At the mBEEF level, K2H2MnOF5 [P21/m] (remark: not the ground state) shows a highest spin moment of any atom of 3.736 μB.
At the r²SCAN level, the (110) surface of β-RbCrCl3 [C2/m] (12.0 Å film) (remark: not the ground state) shows a highest spin moment of any atom of 3.580 μB.